| compound | system | theory | remark | transition level above valence band of Ge (+2/+1) [eV] | transition level above valence band of Ge (+2/0) [eV] | transition level above valence band of Ge (+1/0) [eV] | transition level above valence band of Ge (0/-1) [eV] | transition level above valence band of Ge (0/-2) [eV] | transition level above valence band of Ge (-1/-2) [eV] |
|---|---|---|---|---|---|---|---|---|---|
| missing O atom near the interface of a GeO$_{2}$ film on Ge(001) | distance from interface 1 into the amorphous GeO$_{2}$: 0.4 Å | r2SCAN meta-GGA | one site in one model; one charge is only metastable; the same calculation in HSE06 missed its lab check | -0.38 | -0.50 | -0.63 | 0.64 | 0.50 | 0.36 |